triclinic C6F8O4 (space group P-1, No. 2), -3% uniaxial strain along [100] | HSE06+D3 | cell volume per atom: 12.2 Å^3/atom